Simulation summary

1. C6Al2Cl10N2Te4 (P-1): HSE06+D3(BJ) (remark: doubtful) electron effective mass m* 1.51 m_0
2. Pd3Pt3Ge8 (Pm), 50% unlike-species pairs, Pm ordering: PET-OMat-S (machine-learned potential) mean atomic volume 18.2 Å3/atom
3. thortveitite-type In2Ge2O7 (C2/m): DFT-HSE06 calculated energy gap 3.90 eV [measured: band gap = 4.43 eV]
4. Ta2MoS4Se2 (P3m1): rev-vdW-DF2 electronic DOS in a window of about ±0.2 eV centered on the Fermi energy 0.608 states/eV per atom